Simulation summary

Calculations on I4/mmm SrGa4(101) on P63/mmc Mg(0001) with r²SCAN+rVV10 yield a work of separation of 1.37 J/m², a shortest distance across of 2.64 Å and a contact potential of 0.695 eV.
With r²SCAN+rVV10, we obtain for Im-3m Nb(110) on I41/a ZrGeO4(001) (remark: this method failed a lab check: work of separation) a work of separation of 2.92 J/m².
With r²SCAN+rVV10, we obtain for P-6m2 WC(10-11) on P63/mmc SrAgP(0001) (remark: this method failed a lab check: work of separation) a work of separation of 2.35 J/m².
Calculations on Fm-3m Cs2SnCl6(111) on P-3m1 SnS2(0001) with r²SCAN+rVV10 with HSE06 band edges yield a valence offset (film less substrate) of -0.558 eV and a conduction offset (film less substrate) of 1.08 eV.